First-principles data

Within r2SCAN+rVV10, the reaction NH2* + aniline → NHPh* + NH3 on α-cristobalite SiO2(101) with 4.9 NH2 per nm² (1.63 nm² cell) (remark: not checked against measurements; the slab has a lower form; the surface is metastable, as it has a lower form) is found to have a reaction energy (from the separated reactants to the adsorbed products) of -0.69 eV, a reaction energy (from the separated reactants to the separated products) of -0.25 eV and a desorption energy of the gaseous product of 0.44 eV.